MgHf₂Ni₄Al (P3̄m1, no. 164), (101̄0) surface plane, 10.7 Å film | r²SCAN+rVV10 | DOS near E_F (about ±0.2 eV) 0.549 states/eV per atom
CoPt₄Ni₃ (C2/m, no. 12), neutral nickel antisite on the platinum site (next to 6 Ni and 6 Pt), 24-atom cell, from the pure elements | HSE06 (remark: doubtful: it includes the strain energy of another functional's geometry) | energy of formation 0.2 eV
Cd₃S₂Se (Fdd2, no. 43), (010) surface plane, 12.5 Å film | r2SCAN | surface energy γ 0.4 J m⁻²
Ca₂Pd₄ZnGe₃ (P4̄m2, no. 115), indium atom occupying a palladium lattice site (site 1 of 3), 1 in 16 | rev-vdW-DF2 (remark: doubtful: it includes the strain energy of another functional's geometry) | ΔE_sub 1.0 eV
HfTiV₂Ge₂ (I4mm, no. 107), niobium atom occupying a vanadium lattice site, 1 in 10 | r2SCAN | DOS near E_F (about ±0.4 eV) 0.553 states/eV per atom
Zr₂TaSe₆ (R3̄, no. 148) | HSE06+D3(BJ) (remark: doubtful: it includes the strain energy of another functional's geometry) | enthalpy of formation -1.3 eV atom⁻¹
TiNi₂Si₃ (I4/mmm, no. 139) | r2SCAN | DOS near E_F (about ±0.4 eV) 0.433 states/eV per atom
Cd2AlBiO6 (R3), In substituting for Cd (site 2 of 2), 1 in 8 | LDA (remark: doubtful: it includes the strain energy of another functional's geometry) | ΔE_sub -1.5 eV
Nb (niobium metal), film with its surfaces parallel to the (001) planes, about 14 Å thick, with Ti for the outermost Nb | LDA | magnetic moment 0.2 μB per atom
CoPt₂Ge₄ (C2/m, no. 12), (010) surface plane, 8.3 Å film | HSE06 | calculated electronic band gap 0.0 eV
Lu2TiO5 (Cmcm), (001) surface, 10.3 Å film | r2SCAN | surface energy γ 1.5 J m⁻²
Ba₃InSe₄Br (Fmmm, no. 69), chlorine atom occupying a bromine lattice site, 1 in 4 | r²SCAN+D3(BJ)-ATM | ΔE_sub -0.4 eV
KAgZrF₆ (P312, no. 149), neutral silver self-interstitial, 27-atom cell, from the pure elements | LDA | energy of formation 1.9 eV
NbCrN (P4/nmm, no. 129), neutral niobium vacancy defect, 24-atom cell | r2SCAN | DOS near E_F (about ±0.4 eV) 0.414 states/eV per atom
PtSSe (P3̄m1, no. 164), ultrathin sheet, 2 layers | r2SCAN | calculated electronic band gap 0.8 eV
La4Sb3Bi (I4/mmm), Te substituting for Sb (site 2 of 2), 1 in 12 | HSE06 | DOS near E_F (about ±0.4 eV) 0.135 states/eV per atom